DFT results

Mg2Sn2SbPAs2 in P1 (1 + 1 superlattice) was studied in HSE, where its hole effective mass (harmonic mean over directions) equals 0.202 mₑ.